Simulation summary

When the (100) surface of Bi2O2Se (space group C2/c) (12.4 Å film) is calculated with HSE06, the mean distance to the nearest neighbour is 2.281 Å, the distance between the film's outermost nuclei is 10.66 Å and the shortest distance between two atoms is 2.093 Å.
We ran r2SCAN on a Hg_Al center (next to 8 Al and 4 Nb) in ordered TiTa0.5Nb0.5Al6 (space group P4/mmm) (8.33% Hg substitution) and found that its density of states within about 0.4 eV of the Fermi level is 0.399 states/eV per atom.
We ran r2SCAN on a neutral S_i center in In6Se3S2 (space group C2/m) (33-atom host supercell) and found that its largest shift of a host atom is 1.781 Å.
When ordered PbSnSTe0.5Se0.5 (space group C2/m) is calculated with r2SCAN+rVV10 (remark: doubtful: it includes the strain energy of another functional's geometry), the energy of formation is -0.5 eV/atom.
We ran PBEsol on K2RbAuBr2 (space group Imm2) and found that its volume is 37 Å³/atom.
When Ru2PdNiGe4 (space group Pm) is calculated with HSE06, the volume is 15 Å³/atom.
We ran MS-PBEl on the (100) surface of In3NP2 (space group Imm2) (7.9 Å film) and found that its ionization energy is 5.2 eV.
We ran HSEsol on Ge5Si (10-10) (space group P-62m) (H-terminated 11.9 Å slab) and found that its electron affinity is 3.3 eV.